Computed values

aqueous [Fe(C₆H₄O₂)(H₂O)₄]⁺ ion, octahedral, sextet, ligand bound by 2 phenolic O; ligand, in any protonation state: catecholate by ωB97M-V/SMD//B3LYP-D4 with no outer waters (remark: a ligand is largely a radical, so the oxidation state is only formal) → Wiberg bond order from Fe to the ligand's phenolic O 0.24, minimum iron–water Wiberg bond index 0.15, maximum Fe–OH₂ Wiberg bond index 0.16